Calculated properties

hydroxylated MgO(111), with 13.1 bridging OH per nm², etch step *Mg + *OH + HBr(g) → *Mg-Br + H2O(g) (HBr turning OH into H2O), 0.91 nm² cell / r2SCAN+rVV10 / highest occupied level of the slab relative to the vacuum level before reaction: -3.82 eV / slab LUMO energy vs. vacuum before the reaction step: -0.59 eV / E_HOMO − E_vac of the slab (after the step, any gaseous product desorbed): -5.20 eV / vacuum-referenced energy of the slab's lowest unoccupied state after reaction and desorption of any volatile product: -1.94 eV
bixbyite In2O3(111) after fluorination to 3.4 bridging F atoms per nm², etch step HBr(g) → Br (on 3 In) + H (on 1 O) (HBr splitting its H-Br bond, starting over In and O), 1.78 nm² cell / r2SCAN+rVV10 / highest occupied level of the slab relative to the vacuum level before reaction: -7.26 eV / slab LUMO energy vs. vacuum before the reaction step: -5.52 eV / Δμ⊥ per cell (initial surface → adsorbed products, outward positive): 0.03 e Å
α-cristobalite SiO2(101) with 4.9 single silanols per nm², etch step (*O)3SiF + H2O(g) + H2O(g) → (*O)2SiF(OH) + *OH + H2O(g) (H2O breaking the Si-O back bond, with a second H2O as the proton's relay), 1.63 nm² cell / r2SCAN+rVV10 / E_HOMO − E_vac of the slab (after the step, any gaseous product desorbed): -8.06 eV / vacuum-referenced energy of the slab's lowest unoccupied state after reaction and desorption of any volatile product: -1.51 eV / change in perpendicular dipole moment per cell from the starting surface to the end of the step (positive towards the vacuum, any evolved gas removed): 0.06 e Å
AlN(0001), with OH on three in four of the top Al atoms and H2O on the rest, etch step *Al + *OH + HF(g) + HF(g) → *Al-F + HF(g) + H2O(g) (HF turning OH into H2O, with a second HF as the proton's relay), 1.00 nm² cell / r2SCAN+rVV10 (remark: one edge is a state of the slab's back; other bonds change too; the polar slab has an unscreened field; the surface is metastable, as it has a lower form) / E_HOMO − E_vac of the slab (after the step, any gaseous product desorbed): -6.93 eV / vacuum-referenced energy of the slab's lowest unoccupied state after reaction and desorption of any volatile product: -3.57 eV
4H-SiC(000-1) surface with each topmost C atom terminated by one H atom, etch step (*Si)3CH + H2O(g) → (*Si)3C(OH) + H2(g) (H2O replacing H), 0.98 nm² cell / r2SCAN+rVV10 (remark: on the hexagonally stacked one of this polytype's two terraces) / E_HOMO − E_vac of the slab (after the step, any gaseous product desorbed): -4.31 eV / vacuum-referenced energy of the slab's lowest unoccupied state after reaction and desorption of any volatile product: -1.44 eV / change in perpendicular dipole moment per cell from the starting surface to the end of the step (positive towards the vacuum, any evolved gas removed): -0.14 e Å
H-passivated Si(111) (one H per top Si atom) in which 5.2 H/nm² have been swapped for I, 1.15 nm² cell / HSE06//r2SCAN+rVV10 (remark: r2SCAN+rVV10 missed its lab check on level shifts) / energy of the slab's highest occupied electronic state, with the vacuum level at zero: -5.42 eV / lowest empty electronic level of the slab, measured from vacuum: -3.91 eV
HF-exposed hydroxylated m-ZrO2(-111) (starting surface 4.5 bridging OH/nm², HF uptake 4.5 per nm²), 1.33 nm² cell / r2SCAN+rVV10 (remark: a rebuilt layer, which a real surface needn't reach) / energy of the slab's highest occupied electronic state, with the vacuum level at zero: -7.20 eV / lowest empty electronic level of the slab, measured from vacuum: -2.78 eV
β-Si3N4(0001) with 6.0 NH2 and 6.0 NH per nm², etch step (*N)2(*NH)Si(OH) + HF(g) → (*N)2(*NH)SiF + H2O(g) (HF replacing OH), 1.50 nm² cell / r2SCAN+rVV10 / highest occupied level of the slab relative to the vacuum level before reaction: -4.49 eV / slab LUMO energy vs. vacuum before the reaction step: -0.58 eV / out-of-plane dipole change per cell at the transition state (relative to the surface before reaction, positive outwards): 0.11 e Å
amorphous Al2O3 film surface with an areal OH density of 7.2/nm², inhibitor layer of CF3COOH (bound by CF3COOH + OH* → C2O2F3* + H2O), 1.11 nm² cell, 0.9 molecules per nm² / r2SCAN+rVV10 (remark: one patch of a glass that a learned potential made; the slab has a lower form) / top of the occupied states of the slab on the absolute (vacuum) energy scale: -6.74 eV / energy of the slab's lowest empty electronic level with the vacuum level at zero: -2.13 eV
(001)-oriented silicon with a chemisorbed hydrogen adlayer (2×1 reconstruction), neutral Bi atom on Si's site, 2.36 nm² cell / r2SCAN+rVV10 (remark: its k-points omit Γ, so the gap may be too wide; the dopant has lost some of that site's bonds) / highest occupied level of the slab (with Bi in the top atomic layer, relative to vacuum): -4.97 eV / lowest unoccupied level of the slab (with Bi in the top atomic layer, relative to vacuum): -3.86 eV
bare buckled-dimer Ge(100), p(2×2) cell, following fluorine adsorption to 3.1 × 10¹⁴ cm⁻², 1.28 nm² cell / r2SCAN+rVV10 (remark: this method missed its lab check on level shifts) / energy of the slab's highest occupied electronic state, with the vacuum level at zero: -6.12 eV / lowest empty electronic level of the slab, measured from vacuum: -5.55 eV
monolayer MoS2 with 5.7 S per nm² replaced by O, 1.40 nm² cell / HSE06//r2SCAN+rVV10 / energy of the slab's highest occupied electronic state, with the vacuum level at zero: -6.44 eV / lowest empty electronic level of the slab, measured from vacuum: -5.20 eV
(100)-oriented Si0.5Ge0.5 with a 2×1 surface whose dimer atoms each carry one F, etch step F2(g) → F (on a further Si) + F (on the site's own Si and its neighbour Ge), with the surface's Si-Ge parted (the first reaction of F2 near the Si-Si back bond of (*Ge)(*GeF)(*Si)SiF), at a site with one Si that starts bonded to F at 1.59, Si at 2.35, Ge at 2.39 and Ge at 2.47 Å, 1.22 nm² cell / r2SCAN+rVV10 (remark: its k-points omit Γ, so the gap may be too wide; one random arrangement of the alloy) / highest occupied level of the slab relative to the vacuum level before reaction: -7.05 eV / slab LUMO energy vs. vacuum before the reaction step: -5.64 eV
bare amorphous HfO2, reaction HfCl4 → HfCl3* + Cl* (dissociative adsorption), 1.19 nm² cell / r2SCAN+rVV10 (remark: one patch of a glass that a learned potential made) / highest occupied level of the slab relative to the vacuum level before the reaction: -7.09 eV / energy of the slab's lowest unoccupied state relative to the vacuum level before reaction: -2.84 eV / surface-normal dipole of the simulation cell at the TS minus that of the surface before reaction (positive outwards): -0.52 e Å
amorphous Ta2O5 with 4.7 OH per nm², full inhibitor layer of ethanol (bound by EtOH + OH* → C2H5O* + H2O), 1.27 nm² cell, 4.7 molecules per nm² / r2SCAN+rVV10 (remark: one patch of a glass that a learned potential made; the slab has a lower form) / top of the occupied states of the slab on the absolute (vacuum) energy scale: -5.90 eV / energy of the slab's lowest empty electronic level with the vacuum level at zero: -2.27 eV
(001)-oriented silicon with a chemisorbed hydrogen adlayer (2×1 reconstruction), neutral N atom on Si's site, 2.36 nm² cell / r2SCAN+rVV10 (remark: includes a rearrangement of the surface; its k-points omit Γ, so the gap may be too wide) / highest occupied level of the slab (with N in the third atomic layer (under a dimer row), relative to vacuum): -4.90 eV / lowest unoccupied level of the slab (with N in the third atomic layer (under a dimer row), relative to vacuum): -3.82 eV / highest occupied level of the slab (with N in the fourth atomic layer (between the dimer rows), relative to vacuum): -4.93 eV / lowest unoccupied level of the slab (with N in the fourth atomic layer (between the dimer rows), relative to vacuum): -3.95 eV
clean AlN(11-20) surface, neutral Si atom on Al's site, 1.07 nm² cell / r2SCAN+rVV10 (remark: its k-points omit Γ, so the gap may be too wide; the reference has a trapped carrier, so it depends on that one's depth) / highest occupied level of the slab (with Si in the top atomic layer, relative to vacuum): -4.21 eV / lowest unoccupied level of the slab (with Si in the top atomic layer, relative to vacuum): -2.24 eV / highest occupied level of the slab (with Si in the second atomic layer, relative to vacuum): -3.36 eV / lowest unoccupied level of the slab (with Si in the second atomic layer, relative to vacuum): -2.43 eV
H-terminated Si(001)-(2×1) under −3.0% biaxial strain, neutral Sb atom on Si's site, 2.22 nm² cell / r2SCAN+rVV10 (remark: its k-points omit Γ, so the gap may be too wide) / highest occupied level of the slab (with Sb in the top atomic layer, without that site's H, relative to vacuum): -4.91 eV / lowest unoccupied level of the slab (with Sb in the top atomic layer, without that site's H, relative to vacuum): -3.77 eV
HCl-treated TiO2 anatase (101) (bare before treatment, 1.7 HCl/nm² adsorbed), 1.16 nm² cell / HSE06//r2SCAN+rVV10 / energy of the slab's highest occupied electronic state, with the vacuum level at zero: -8.64 eV / lowest empty electronic level of the slab, measured from vacuum: -5.06 eV
clean GaN(11-20) surface, reaction AlCl3(g) → AlCl2* + Cl* (dissociative adsorption; AlCl2 goes to the N atom and Cl to the Ga atom) at two bonded surface atoms (bare Ga and bare N), 1.14 nm² cell / r2SCAN+rVV10 (remark: its k-points omit Γ, so the gap may be too wide) / highest occupied level of the slab relative to the vacuum level before the reaction: -6.20 eV / energy of the slab's lowest unoccupied state relative to the vacuum level before reaction: -3.12 eV
Cu2O(100) with 5.6 bridging OH per nm² (a model of copper's native oxide), full inhibitor layer of aniline (bound by aniline + OH* → C6H6N* + H2O), 1.43 nm² cell, 4.2 molecules per nm² / r2SCAN+rVV10 / top of the occupied states of the slab on the absolute (vacuum) energy scale: -4.07 eV / energy of the slab's lowest empty electronic level with the vacuum level at zero: -2.86 eV